We ran HISS on indium orthoniobate in P-1 (remark: doubtful: it includes the strain energy of another functional's geometry) and found that its energy relative to the P2/c order is 78.74 meV/atom.